Calculated properties

When orthorhombic NaSr2Pb2B3N6 [Fmmm] is calculated with PET-OMAD-S (machine-learned potential), the G_H is 51.83 GPa, the aggregate Young's modulus Y (VRH) is 126.7 GPa, the max. Γ phonon freq. (computed cell) is 1665 cm^-1, the ν_H is 0.222, the longitudinal sound velocity v_l (polycrystalline) is 5.024 km/s and the transverse acoustic velocity v_T in polycrystalline form is 3.002 km/s.
When orthorhombic GdCoSi3 [Fmm2] is calculated with PET-OMat-S (machine-learned potential), the G_H is 63.56 GPa, the aggregate Young's modulus Y (VRH) is 161.6 GPa, the ν_H is 0.271, the longitudinal sound velocity v_l (polycrystalline) is 5.671 km/s, the transverse acoustic velocity v_T in polycrystalline form is 3.178 km/s and the Debye temperature from elastic constants is 419.2 K.
We ran PET-MAD-S 1.6 (machine-learned potential) on tetragonal TiIr2Ga [I4/mmm] and found that its G_H is 110.9 GPa, its aggregate Young's modulus Y (VRH) is 284.6 GPa, its single-crystal elastic constant C11 is 346.1 GPa, its single-crystal elastic constant C12 is 166.0 GPa, its single-crystal elastic constant C13 is 154.4 GPa and its single-crystal elastic constant C33 is 331.9 GPa.
We ran PET-OMAD-S (machine-learned potential) on orthorhombic ordered BaSe0.25Te0.75 [Cmmm] and found that its G_H is 16.92 GPa, its aggregate Young's modulus Y (VRH) is 43.11 GPa, its ν_H is 0.274, its longitudinal sound velocity v_l (polycrystalline) is 3.227 km/s, its transverse acoustic velocity v_T in polycrystalline form is 1.800 km/s and its Debye temperature from elastic constants is 174.2 K.
We ran DFT (r2SCAN) on orthorhombic Rb2PdBrCl2I [Amm2] and found that its G_H is 7.08 GPa, its aggregate Young's modulus Y (VRH) is 17.68 GPa, its enthalpy of mixing ΔH_mix from the Amm2 end members Rb2PdCl3I and Rb2PdBr3I is -1.627 meV/atom, its ν_H is 0.249, its longitudinal sound velocity v_l (polycrystalline) is 2.401 km/s and its transverse acoustic velocity v_T in polycrystalline form is 1.388 km/s.
When monoclinic CuCoS2 [P21/m] is calculated with SevenNet-0 (machine-learned potential), the G_H is 20.68 GPa, the aggregate Young's modulus Y (VRH) is 57.99 GPa, the max. Γ phonon freq. (computed cell) is 353.4 cm^-1, the ν_H is 0.402, the longitudinal sound velocity v_l (polycrystalline) is 5.199 km/s and the transverse acoustic velocity v_T in polycrystalline form is 2.104 km/s.
We ran PET-OMAD-S (machine-learned potential) on monoclinic In2Ga3BAs6 [Pm] and found that its G_H is 34.05 GPa, its aggregate Young's modulus Y (VRH) is 86.92 GPa, its max. Γ phonon freq. (computed cell) is 576.7 cm^-1, its ν_H is 0.276, its empirically estimated Vickers hardness is 5.142 GPa and its longitudinal sound velocity v_l (polycrystalline) is 4.488 km/s.
When rhombohedral RbScPo2 [R-3m] is calculated with hybrid DFT (HSE06), the G_H is 16.63 GPa, the aggregate Young's modulus Y (VRH) is 41.63 GPa, the single-crystal elastic constant C11 is 52.05 GPa, the single-crystal elastic constant C12 is 15.35 GPa, the single-crystal elastic constant C13 is 16.59 GPa and the single-crystal elastic constant C33 is 50.15 GPa.
When monoclinic FrAsH [C2/m] is calculated with PET-MAD-S 1.6 (machine-learned potential) (remark: doubtful: it relaxed to a cell whose proportions differ from the given one's by over 8%), the G_H is 5.98 GPa, the aggregate Young's modulus Y (VRH) is 15.23 GPa, the ν_H is 0.273, the longitudinal sound velocity v_l (polycrystalline) is 1.890 km/s, the transverse acoustic velocity v_T in polycrystalline form is 1.057 km/s and the Debye temperature from elastic constants is 111.6 K.
When monoclinic Cu4In2SnSb [Pm] is calculated with MACE-MPA-0 (machine-learned potential), the G_H is 15.84 GPa, the aggregate Young's modulus Y (VRH) is 44.15 GPa, the max. Γ phonon freq. (computed cell) is 167.8 cm^-1, the enthalpy of mixing ΔH_mix from the Pmc21 end members Cu2InSn and Cu2InSb is -0.473 meV/atom, the ν_H is 0.394 and the longitudinal sound velocity v_l (polycrystalline) is 3.349 km/s.
When tetragonal Co11Pb3Si2 [P4/mmm] is calculated with SevenNet-0 (machine-learned potential), the G_H is 40.35 GPa, the aggregate Young's modulus Y (VRH) is 110.7 GPa, the max. Γ phonon freq. (computed cell) is 362.6 cm^-1 and the ν_H is 0.371.
When cubic CaLaCuGa [F-43m] is calculated with PET-MAD-S 1.6 (machine-learned potential), the G_H is 23.31 GPa, the aggregate Young's modulus Y (VRH) is 59.95 GPa, the single-crystal elastic constant C11 is 69.06 GPa, the single-crystal elastic constant C12 is 35.42 GPa, the single-crystal elastic constant C44 is 29.01 GPa and the ν_H is 0.286.
When SrTl2O2 [R-3m] is calculated with SevenNet-0+D3(BJ) (machine-learned potential), the G_H is 11.94 GPa, the aggregate Young's modulus Y (VRH) is 32.32 GPa and the ν_H is 0.353.
We ran PET-MAD-S 1.6+D3(BJ) (machine-learned potential) on trigonal RaSb2O6 [P-31m] and found that its G_H is 43.42 GPa, its aggregate Young's modulus Y (VRH) is 112.0 GPa, its single-crystal elastic constant C11 is 193.3 GPa, its single-crystal elastic constant C12 is 90.54 GPa, its single-crystal elastic constant C13 is 54.10 GPa and its single-crystal elastic constant C33 is 90.97 GPa.
We ran PET-OMat-S (machine-learned potential) on Cu2SiS3 [Imm2] and found that its G_H is 34.68 GPa, its aggregate Young's modulus Y (VRH) is 90.75 GPa, its ν_H is 0.308, its longitudinal sound velocity v_l (polycrystalline) is 5.663 km/s, its transverse acoustic velocity v_T in polycrystalline form is 2.981 km/s and its Debye temperature from elastic constants is 379.9 K.
We ran PET-OMAD-S (machine-learned potential) on monoclinic Pd5AuAl6 [P2/m] and found that its G_H is 47.44 GPa, its aggregate Young's modulus Y (VRH) is 128.7 GPa, its ν_H is 0.356, its longitudinal sound velocity v_l (polycrystalline) is 4.971 km/s, its transverse acoustic velocity v_T in polycrystalline form is 2.351 km/s and its Debye temperature from elastic constants is 324.0 K.
When cubic CuIn2 [Fm-3m] is calculated with PET-MAD-S 1.6 (machine-learned potential), the G_H is 28.54 GPa, the aggregate Young's modulus Y (VRH) is 74.45 GPa, the single-crystal elastic constant C11 is 98.33 GPa, the single-crystal elastic constant C12 is 45.96 GPa, the single-crystal elastic constant C44 is 30.22 GPa and the ν_H is 0.304.
When orthorhombic Ir5Pt [Cmmm] is calculated with MACE-MPA-0 (machine-learned potential), the G_H is 186.7 GPa, the aggregate Young's modulus Y (VRH) is 484.1 GPa, the ν_H is 0.296, the longitudinal sound velocity v_l (polycrystalline) is 5.406 km/s, the transverse acoustic velocity v_T in polycrystalline form is 2.909 km/s and the Debye temperature from elastic constants is 396.5 K.
When orthorhombic ordered BaS0.2Se0.8 [Immm] is calculated with MACE-MPA-0 (machine-learned potential), the G_H is 23.80 GPa, the aggregate Young's modulus Y (VRH) is 60.07 GPa, the ν_H is 0.262, the longitudinal sound velocity v_l (polycrystalline) is 3.954 km/s, the transverse acoustic velocity v_T in polycrystalline form is 2.246 km/s and the Debye temperature from elastic constants is 224.3 K.
When NaLiCaBr4 [Cm] is calculated with DFT (r2SCAN), the G_H is 7.28 GPa, the aggregate Young's modulus Y (VRH) is 18.92 GPa, the enthalpy of mixing ΔH_mix from the C2/m end members Li2CaBr4 and Na2CaBr4 is 10.89 meV/atom, the ν_H is 0.299, the longitudinal sound velocity v_l (polycrystalline) is 2.822 km/s and the transverse acoustic velocity v_T in polycrystalline form is 1.512 km/s.
When tetragonal Nb2MoGa2 [P4/mbm] is calculated with SevenNet-0 (machine-learned potential), the G_H is 23.77 GPa, the aggregate Young's modulus Y (VRH) is 68.17 GPa, the single-crystal elastic constant C11 is 188.5 GPa, the single-crystal elastic constant C12 is 186.4 GPa, the single-crystal elastic constant C13 is 145.7 GPa and the single-crystal elastic constant C33 is 213.2 GPa.
When rhombohedral Y5Sc3As8 [R-3m] is calculated with PET-OMAD-S (machine-learned potential), the G_H is 50.78 GPa, the aggregate Young's modulus Y (VRH) is 125.5 GPa, the single-crystal elastic constant C11 is 142.4 GPa, the single-crystal elastic constant C12 is 39.91 GPa, the single-crystal elastic constant C13 is 54.69 GPa and the single-crystal elastic constant C33 is 127.9 GPa.
We ran PET-MAD-S 1.6 (machine-learned potential) on monoclinic YLu3Si4 [Cm] and found that its G_H is 63.80 GPa, its aggregate Young's modulus Y (VRH) is 153.9 GPa, its max. Γ phonon freq. (computed cell) is 338.6 cm^-1, its enthalpy of mixing ΔH_mix from the Cmcm end members YSi and LuSi is 14.23 meV/atom, its ν_H is 0.206 and its longitudinal sound velocity v_l (polycrystalline) is 4.805 km/s.
We ran PET-OMat-S (machine-learned potential) on orthorhombic RhNi3 [Pmmn] and found that its G_H is 79.50 GPa, its aggregate Young's modulus Y (VRH) is 211.6 GPa, its ν_H is 0.331, its longitudinal sound velocity v_l (polycrystalline) is 5.652 km/s, its transverse acoustic velocity v_T in polycrystalline form is 2.842 km/s and its Debye temperature from elastic constants is 417.2 K.
When NbWPtAl3 [R3m] is calculated with MACE-MPA-0 (machine-learned potential), the G_H is 72.74 GPa, the aggregate Young's modulus Y (VRH) is 194.1 GPa, the enthalpy of mixing ΔH_mix from the R-3m end members W2PtAl3 and Nb2PtAl3 is 6.649 meV/atom, the ν_H is 0.334, the longitudinal sound velocity v_l (polycrystalline) is 5.338 km/s and the transverse acoustic velocity v_T in polycrystalline form is 2.665 km/s.
We ran DFT (PBEsol) on triclinic ordered CdSn0.5Ge0.5P0.5Sb1.5 [P1] and found that its G_H is 21.46 GPa, its aggregate Young's modulus Y (VRH) is 56.22 GPa, its max. Γ phonon freq. (computed cell) is 321.7 cm^-1, its enthalpy of mixing ΔH_mix from the C2 end members Cd2Sn2PSb3 and Cd2Ge2PSb3 is 2.991 meV/atom, its ν_H is 0.310 and its longitudinal sound velocity v_l (polycrystalline) is 3.731 km/s.
We ran SevenNet-0 (machine-learned potential) on rhombohedral Mo3N2 [R-3m] and found that its G_H is 90.67 GPa, its aggregate Young's modulus Y (VRH) is 249.8 GPa, its single-crystal elastic constant C11 is 458.5 GPa, its single-crystal elastic constant C12 is 287.1 GPa, its single-crystal elastic constant C13 is 236.2 GPa and its single-crystal elastic constant C33 is 637.7 GPa.
We ran DFT (r2SCAN) on orthorhombic VW3 [Immm] and found that its G_H is 126.0 GPa, its aggregate Young's modulus Y (VRH) is 330.3 GPa, its ν_H is 0.311, its longitudinal sound velocity v_l (polycrystalline) is 5.284 km/s, its transverse acoustic velocity v_T in polycrystalline form is 2.768 km/s and its Debye temperature from elastic constants is 372.1 K.
When Co2Pd2Ni5 [C2/m] is calculated with PET-OMat-S (machine-learned potential), the G_H is 81.24 GPa, the aggregate Young's modulus Y (VRH) is 212.0 GPa, the ν_H is 0.305, the longitudinal sound velocity v_l (polycrystalline) is 5.463 km/s, the transverse acoustic velocity v_T in polycrystalline form is 2.894 km/s and the Debye temperature from elastic constants is 422.1 K.
When triclinic ordered InAs0.4P0.4Sb0.2 [P1] is calculated with MACE-MPA-0 (machine-learned potential), the G_H is 22.01 GPa, the aggregate Young's modulus Y (VRH) is 58.21 GPa, the max. Γ phonon freq. (computed cell) is 303.9 cm^-1, the enthalpy of mixing ΔH_mix from the I-4 end members In5As4Sb and In5P4Sb is -2.785 meV/atom, the ν_H is 0.322 and the empirically estimated Vickers hardness is 3.324 GPa.
We ran PET-MAD-S 1.6 (machine-learned potential) on Zr4TaN4 [I4/m] and found that its G_H is 125.9 GPa, its aggregate Young's modulus Y (VRH) is 315.4 GPa, its single-crystal elastic constant C11 is 409.4 GPa, its single-crystal elastic constant C12 is 150.0 GPa, its single-crystal elastic constant C13 is 87.64 GPa and its single-crystal elastic constant C33 is 445.0 GPa.
We ran PET-MAD-S 1.6 (machine-learned potential) on tetragonal ordered Cd0.25Hg0.75Te [I-42m] and found that its G_H is 9.11 GPa, its aggregate Young's modulus Y (VRH) is 25.32 GPa, its single-crystal elastic constant C11 is 44.23 GPa, its single-crystal elastic constant C12 is 35.50 GPa, its single-crystal elastic constant C13 is 35.59 GPa and its single-crystal elastic constant C33 is 43.70 GPa.